Calculated properties

HgZn3S3Te (No. 160), uniaxial strain ∥ [1-100]: -1.6% / hybrid DFT (HSE06) (remark: doubtful: the gap is so narrow that the bands may be crossed or inverted) / calculated energy gap 0.09 eV
Ir-Ni-Pb compound IrNiPb4 (No. 123) / DFT-PBEsol (remark: without LO-TO splitting) / highest Γ-point phonon frequency 130 cm-1
Nb-Pd compound Nb2Pd3 (No. 71), uniaxial strain ∥ [010]: -1.5% / DFT-PBEsol / average volume per atom 15.5 Å³/atom
Sc-Zn compound Sc2Zn (No. 139), in the unit cell of Hf2Zn / DFT-PBEsol / intrinsic resistivity at 300 K 98.1 uOhm cm
K6Au2IBr3 (No. 5) / DFT-PBEsol / enthalpy of formation -1.20 eV atom⁻¹
Sc-Hf-Zn compound Sc3HfZn4 (No. 123) / DFT-PBEsol (remark: without LO-TO splitting) / highest Γ-point phonon frequency 215 cm-1
SBr (No. 41), under 6 GPa pressure / HSE06+D3 / lowest optical phonon frequency at Γ (imaginary shown as negative) 49.28 cm-1
LaInCu2O4 (P-3m1), on the lattice of LaYCu2O4 / DFT-PBEsol / calculated energy gap 0.15 eV